When tetragonal ordered Ni3Ga0.75Al0.25 (P4/mmm) is calculated with DFT-r2SCAN, the electric field gradient V_zz at Al is -0.08 ×10²¹ V/m², the asymmetry parameter η of the Al EFG tensor is 0.00, the magnitude of e²qQ/h at the Al site is 0.268 MHz and the highest ν_NQR(Al) is 0.080 MHz.
When orthorhombic Y2RhB10 (Pbam) is calculated with DFT-r2SCAN, the electric field gradient V_zz at Y is 2.66 ×10²¹ V/m², the asymmetry parameter η of the Y EFG tensor is 0.17, the electric field gradient V_zz at Rh is -1.08 ×10²¹ V/m² and the asymmetry parameter η of the Rh EFG tensor is 0.75.
We ran DFT-r2SCAN on hexagonal FeAm4OS6 (P63mc) and found that its electric field gradient V_zz at Fe is 1.03 ×10²¹ V/m², its asymmetry parameter η of the Fe EFG tensor is 0.00, its electric field gradient V_zz at O is 0.56 ×10²¹ V/m², its asymmetry parameter η of the O EFG tensor is 0.00, its magnitude of e²qQ/h at the O site is 0.348 MHz and its highest ν_NQR(O) is 0.104 MHz.
When tetragonal TlIn2Br2Cl (I4/mmm) is calculated with r2SCAN+rVV10, the electric field gradient V_zz at Br is -0.24 ×10²¹ V/m², the asymmetry parameter η of the Br EFG tensor is 0.00, the magnitude of e²qQ/h at the Br site is 1.82 MHz, the highest ν_NQR(Br) is 0.910 MHz, the electric field gradient V_zz at Cl is 0.072 ×10²¹ V/m² and the asymmetry parameter η of the Cl EFG tensor is 0.00.
We ran DFT-r2SCAN on tetragonal Cu3FeS4 (I-42m) and found that its electric field gradient V_zz at Fe is 0.54 ×10²¹ V/m², its asymmetry parameter η of the Fe EFG tensor is 0.00, its electric field gradient V_zz at S is -0.27 ×10²¹ V/m², its asymmetry parameter η of the S EFG tensor is 0.19, its magnitude of e²qQ/h at the S site is 0.461 MHz and its highest ν_NQR(S) is 0.232 MHz.
We ran r2SCAN+U on monoclinic RbFeIrO6 (C2) and found that its electric field gradient V_zz at Rb is -4.32 ×10²¹ V/m², its asymmetry parameter η of the Rb EFG tensor is 0.23, its magnitude of e²qQ/h at the Rb site is 13.9 MHz, its highest ν_NQR(Rb) is 7.03 MHz, its electric field gradient V_zz at Fe is 5.54 ×10²¹ V/m² and its asymmetry parameter η of the Fe EFG tensor is 0.40.
We ran DFT-r2SCAN on monoclinic Ba4Bi3SbO12 (C2/m) and found that its electric field gradient V_zz at Sb is -1.16 ×10²¹ V/m², its asymmetry parameter η of the Sb EFG tensor is 0.08, its magnitude of e²qQ/h at the Sb site is 15.2 MHz and its highest ν_NQR(Sb) is 4.56 MHz.
When Pt5Cu6Ag (Cmmm) is calculated with DFT-r2SCAN, the electric field gradient V_zz at Ag is 6.08 ×10²¹ V/m² and the asymmetry parameter η of the Ag EFG tensor is 0.29.